DFT results

The reaction [C5H9O2]* + HfCp(NMe2)3 → NMe2* + [C5H9O2]Hf(C5H5)(NMe2)2* (HfCp(NMe2)3 = (cyclopentadienyl)tris(dimethylamido)hafnium) at a full inhibitor layer of pivalic acid (bound by tBuCOOH → C5H9O2* + ½ H2; 3.4 per nm²) on bare Cu(111) (1.48 nm² cell) was studied in rev-vdW-DF2//r2SCAN+rVV10 (remark: not checked against measurements; a surface atom is drawn up, over an unknown barrier), where its reaction energy from the separated reactants to the adsorbed products equals -0.01 eV.